First-principles data

BaIrRhP$_{2}$ (I-4m2); OFR2 (remark: doubtful: it includes the strain energy of another functional's geometry); E$_{form}$: -0.97 eV per atom
PdCd$_{3}$ (P6$_{3}$/mmc); N12; E$_{form}$: -0.21 eV per atom
MgSc$_{2}$SnO$_{6}$ (P-3m1); r2SCAN+D3(BJ)-ATM; E$_{form}$: -2.87 eV per atom
NdIrInAlGa$_{3}$ (Fmmm); SevenNet-l3i5 (machine-learned potential) (remark: not the ground state); E$_{form}$: -0.55 eV per atom
BeZn$_{3}$S$_{4}$ (P-43m); GGA-PBEsol; E$_{form}$: -0.88 eV per atom
Y$_{8}$CoIr$_{3}$Pd$_{2}$ (Pm); HSE06 hybrid DFT; E$_{form}$: -0.75 eV per atom
Si3GeS4 (C2); r2SCAN+D3(BJ); E$_{form}$: -0.47 eV per atom
RbSr$_{2}$TaO$_{5}$ (Immm); GGA-PBEsol; E$_{form}$: -2.81 eV per atom
Sr7CaMg2Zn6 (Fmm2); r2SCAN meta-GGA; E$_{form}$: -0.12 eV per atom
CuRu2PtZn (C2/c); GGA-PBEsol; E$_{form}$: 0.08 eV per atom
Fe6Ga2Al (C2/m); GGA-PBEsol; E$_{form}$: -0.14 eV per atom
Pd5Au4Ag2 (P-1); PET-MAD-S 1.6 (machine-learned potential); E$_{form}$: -0.08 eV per atom